DFT results

gas-phase dissociative ionization e⁻ + nPrOH → nPr + OH⁺ + 2 e⁻, parent molecule: 1-propanol by r²SCAN-D4//ωB97X-D3(BJ) => thermochemical threshold energy at 0 K 16.68 eV
dissociation of an isolated InCl2(OH) molecule into InCl(OH) and Cl⁻ upon capture of a free electron by r²SCAN-D4//ωB97X-D3(BJ) (remark: not checked against measurements) => thermochemical threshold energy at 0 K 0.06 eV
electron-impact cracking of SiH2(CF3) gas to SiH(CF3)⁺ + H + 2e⁻ by ωB97M-V//ωB97X-D3(BJ) (remark: not checked against measurements) => thermochemical threshold energy at 0 K 12.23 eV
gas-phase dissociative ionization e⁻ + hfac → CF3C(O)CHCO + CF3⁺ + 2 e⁻, parent molecule: the neutral radical of the hexafluoroacetylacetonato ligand by r²SCAN-D4//ωB97X-D3(BJ) (remark: not checked against measurements) => thermochemical threshold energy at 0 K 9.98 eV
gas-phase dissociative ionization e⁻ + BBr3(PMe3) → BBr3⁺ + PMe3 + 2 e⁻ by B2GP-PLYP-D3(BJ)//ωB97X-D3(BJ) (remark: not checked against measurements) => thermochemical threshold energy at 0 K 11.95 eV
gas-phase ion-pair formation e⁻ + Ta(SiMe3)F4 → Ta(SiMe3)F3⁺ + F⁻ + e⁻ by ωB97M-V//ωB97X-D3(BJ) (remark: not checked against measurements) => thermochemical threshold energy at 0 K 9.35 eV
gas-phase dissociative ionization e⁻ + BMe2(NMe2) → BMe(NMe2)⁺ + CH3 + 2 e⁻ by ωB97M-V//ωB97X-D3(BJ) (remark: not checked against measurements) => thermochemical threshold energy at 0 K 9.94 eV
electron-impact cracking of CHBrI gas to CHBr⁺ + I + 2e⁻ by r²SCAN-D4//ωB97X-D3(BJ) (remark: not checked against measurements) => thermochemical threshold energy at 0 K 11.46 eV
gas-phase dissociative ionization e⁻ + InH2(NMe2) → InH(NMe2) + H⁺ + 2 e⁻ by B2GP-PLYP-D3(BJ)//ωB97X-D3(BJ) (remark: not checked against measurements) => thermochemical threshold energy at 0 K 16.55 eV
the gas-phase dissociative electron attachment e⁻ + AgCl(CO) → Ag(CO) + Cl⁻ by ωB97M-V//ωB97X-D3(BJ) (remark: not checked against measurements) => thermochemical threshold energy at 0 K 0.69 eV
the gas-phase dissociative ionization e⁻ + Zr(NCO)4 → Zr(NCO)3 + NCO⁺ + 2 e⁻ by r²SCAN-D4//ωB97X-D3(BJ) (remark: not checked against measurements) => thermochemical threshold energy at 0 K 16.80 eV
gas-phase dissociative electron attachment e⁻ + Zr(OtBu)2 → Zr(OtBu) + OtBu⁻ by ωB97M-V//ωB97X-D3(BJ) (remark: not checked against measurements; spin-contaminated) => thermochemical threshold energy at 0 K 3.23 eV
the gas-phase dissociative electron attachment e⁻ + IrCp(CO)(PH3) → Ir(CO)(PH3)⁻ + Cp by PBE0-D3(BJ)//ωB97X-D3(BJ) (remark: not checked against measurements) => thermochemical threshold energy at 0 K 2.70 eV
dissociative electron attachment to gas-phase WHF2 yielding WHF⁻ + F by ωB97M-V//ωB97X-D3(BJ) (remark: not checked against measurements; a ground state's spin is unsure) => thermochemical threshold energy at 0 K 4.64 eV
gas-phase EI fragmentation pathway SiCl4 + e⁻ → SiCl3 + Cl⁺ + 2e⁻ by r²SCAN-D4//ωB97X-D3(BJ) (remark: not checked against measurements) => thermochemical threshold energy at 0 K 17.56 eV
gas-phase dissociative ionization e⁻ + RhCp(CO)(PF3) → RhCp(PF3)⁺ + CO + 2 e⁻ by ωB97M-V//ωB97X-D3(BJ) (remark: not checked against measurements) => thermochemical threshold energy at 0 K 9.00 eV